First-principles data

compound, symmetry, system, theory, work function φ [eV]
CuV₉(0 1 0) surface, Cmmm, t_film = 7.9 Å, HSE06, 4.6
Al₂Sc(101̄0) surface, P6₃/mmc, t_film = 4.6 Å, MVS, 3.7
Sn₂Pd₄YMg(101̄0) surface, R3̄m, t_film = 5.3 Å, HSE06, 3.8
VPd2NiGe2, P21/m, "(100) surface, 12.4 Å film", LDA, 4.9
Au₂RhSc(1 0 0) surface, I4/mmm, t_film = 5.8 Å, HSE06, 4.4
InFeHf₂(1 1 0) surface, P4/mmm, t_film = 10.7 Å, mBEEF, 4.2
Zn₆Ir₃Mg₂, -, "(100)-oriented slab, around 9 Å in thickness, indices relative to the ordered structure's axes, outermost Mg exchanged for Cd", LDA, 4.0
Mo₅Nb₆Ge(0 0 1) surface, Immm, t_film = 6.8 Å, HSE06, 4.9